Computed values

BaK3SbTe (Pmmn) by r²SCAN+rVV10, quasi-harmonic to first order -> mean linear thermal expansion coefficient at room temperature from r2SCAN 30.8 ppm/°C, r2SCAN Grüneisen parameter γ at room temperature 1.77, (∂P/∂T)_V at room temperature (r2SCAN) 1.90 MPa/K